Computed values

cubic FeZrPb₂O₆ (space group Fm3̄m, cubic); DFT-PBE; atomic volume: 12.7 Å³/atom